Computed values

Calculations on Ga5InTe6 (Cm) with DFT (LDA) yield an electron effective mass of 0.12 mₑ.

With RPBE, we obtain for SrMgHfTiO6 (Pmmm) an electron effective mass of 0.45 mₑ.

Calculations on Al3In2As4Sb (Cm) with DFT-r2SCAN yield an electron effective mass of 0.09 mₑ.

With DFT-PBEsol, we obtain for Ga2In4AsP5 (Cm) (remark: doubtful: it relaxed to a cell whose proportions differ from the given one's by over 8%) an electron effective mass of 0.05 mₑ.

With DFT-r2SCAN, we obtain for Zr3HfCa4S12 (Pm) an electron effective mass of 0.54 mₑ.

Calculations on ZrHfSr2S2O4 (I4/m) with BLYP yield an electron effective mass of 0.58 mₑ.

With LAK, we obtain for Al2GaInO6 (R3) an electron effective mass of 0.34 mₑ.

With DFT-r2SCAN, we obtain for Sn2Ge2TeSe3 (Cm) (remark: doubtful) an electron effective mass of 0.24 mₑ.

With DFT-PBEsol, we obtain for Pb2SrF6 (P-3m1) (remark: doubtful) an electron effective mass of 1.00 mₑ.

Calculations on Ge2SnSiO8 (Pmmm) with DFT-PBEsol yield an electron effective mass of 0.25 mₑ.

Calculations on a sheet of Sb2Te3 with DFT-r2SCAN yield an electron effective mass of 0.11 mₑ.

Calculations on BiSbS2Te (Cm) with PBE+D3(BJ) yield an electron effective mass of 0.16 mₑ.

With r²SCAN+D4, we obtain for a sheet of Sb4Se3Te3 (Pm) (1 layer) an electron effective mass of 0.15 mₑ.

Calculations on a 2D sheet of 2H-WTe2 (1 layer thick) with revTPSS yield an electron effective mass of 0.32 mₑ.

With rev-vdW-DF2, we obtain for a 2D sheet of MoWTe4 (Cm) (1 layer thick) an electron effective mass of 0.45 mₑ.

With DFT-r2SCAN, we obtain for SnPb3Ge2P6 (P31m) an electron effective mass of 0.33 mₑ.

Calculations on Ti4La2LiNaO12 (I4/mmm) with vdW-DF2 (remark: doubtful) yield an electron effective mass of 0.65 mₑ.

Calculations on CsRbSnIBr5 (Imm2) with DFT-PBEsol yield an electron effective mass of 0.29 mₑ.

Calculations on Sn4Si3GeO16 (Pmm2) with DFT (LDA) yield an electron effective mass of 0.24 mₑ.

With optB88-vdW, we obtain for AlGaInP3 (Imm2) an electron effective mass of 0.13 mₑ.

Calculations on a sheet of β-PbO (Pbcm) (2 layers) with DFT (LDA) yield an electron effective mass of 0.32 mₑ.

With DFT-PBEsol, we obtain for HfGeO4 (Fmmm) an electron effective mass of 0.72 mₑ.

With rev-vdW-DF2, we obtain for a sheet of W2SeTe3 (C2/m) (1 layer) an electron effective mass of 0.40 mₑ.

With SCAN, we obtain for PdLi2H4 (I4/mmm) an electron effective mass of 0.36 mₑ.